Task: estimate the r²SCAN-D4//ωB97X-D3(BJ) result for the gas-phase dissociative ionization e⁻ + Ag(dmae) → Ag + dmae⁺ (rearranged) + 2 e⁻ (dmae: 2-dimethylaminoethoxo) (remark: not checked against measurements).
Answer: thermochemical onset at 0 K 7.13 eV

Q: What does B2GP-PLYP-D3(BJ)//ωB97X-D3(BJ) give for the dissociative (e,2e) reaction of gas-phase TiCl₂(NH₂)₂ leading to neutral TiCl(NH₂)₂ and the Cl⁺ ion (remark: not checked against measurements)?
A: The thermochemical onset at 0 K is 17.25 eV.

Q: What does ωB97M-V//ωB97X-D3(BJ) give for the gas-phase electron-impact dissociative ionization MnBr + e⁻ → Br⁺ + Mn + 2e⁻ (remark: not checked against measurements; includes a large, rough spin-orbit shift)?
A: The thermochemical onset at 0 K is 14.38 eV.

Q: What does r²SCAN-D4//ωB97X-D3(BJ) give for the gas-phase dissociative electron attachment e⁻ + InCl(NMe2) → InCl + NMe2⁻ (remark: not checked against measurements)?
A: The thermochemical onset at 0 K is 0.13 eV.

Task: estimate the ωB97M-V//ωB97X-D3(BJ) result for the electron-induced dipolar dissociation of gaseous GaCl₂I into I⁻ and GaCl₂⁺ (remark: not checked against measurements).
Answer: thermochemical onset at 0 K 8.01 eV

Q: What does r²SCAN-D4//ωB97X-D3(BJ) give for dissociative electron attachment to gas-phase RuF₃Cl yielding RuF₃⁻ + Cl (remark: not checked against measurements; a ground state's spin is unsure)?
A: The thermochemical onset at 0 K is 0.26 eV.

Task: estimate the CCSD(T)//ωB97X-D3(BJ) result for the gas-phase dissociative ionization e⁻ + TeMe(SMe) → Te(SMe) + CH3⁺ + 2 e⁻ (remark: not checked against measurements).
Answer: thermochemical onset at 0 K 11.94 eV

Task: estimate the B2GP-PLYP-D3(BJ)//ωB97X-D3(BJ) result for the gas-phase electron-impact dissociative ionization MoH₂Cl + e⁻ → MoHCl⁺ (rearranged) + H + 2e⁻ (remark: not checked against measurements).
Answer: thermochemical onset at 0 K 10.48 eV